When an O vacancy with added F near the interface of SiO2 on the polar faces of GaN (0.7 Å into the amorphous SiO2 from interface 1, the Ga face, (0001), of GaN against SiO2) is calculated with HISS (remark: one site in one model; one charge is only metastable; the same calculation in HSE06 missed its lab check), the Et − Ev (0/-1), GaN is 4.11 eV.
We ran TASK on an O vacancy near the interface of Al2O3 on GaN(0001) (2.7 Å into the amorphous Al2O3 from interface 1, the Ga face, (0001), of GaN against Al2O3, at a site bonded to 3 Al) (remark: one site in one model; one charge is only metastable; includes a wider rearrangement of the stack; the carrier is trapped on other atoms nearby; not converged with the cell's size; a lower structure may be missing; the same calculation in HSE06 missed its lab check) and found that its Et − Ev (+2/+1), GaN is 3.45 eV.